Simulation summary

Crystal  Space group  System  Method  Remark  Result
WRuAl2  I4/mmm  on the lattice of WRuNi2  DFT-PBEsol  -  phonon-limited in-plane resistivity ρab at 300 K 12.18 uOhm cm; phonon-limited resistivity along the c axis at 300 K 11.73 uOhm cm; λep 0.593; average distance an electron travels between collisions at 300 K 6.040 nm
Ca2InNi2  Immm, No. 71  -  DFT (LDA)  without LO-TO splitting  highest phonon wavenumber at q = 0 (without LO–TO splitting) 217 cm^-1